DFT results

With PBEsol with spin–orbit coupling, we obtain for Mo2Nb2W3 in R-3m a ħω_p of 6.6 eV, a square root of the mean-square Fermi velocity of 0.77 ×10⁶ m/s, an ω_log of 21 meV, a λ-weighted rms phonon frequency √⟨ω²⟩ of 23 meV, a product λ⟨ω²⟩ of electron-phonon coupling strength and mean-square phonon energy of 120 meV² and a phonon energy at which the cumulative electron-phonon coupling λ(ω) reaches half its total of 22 meV.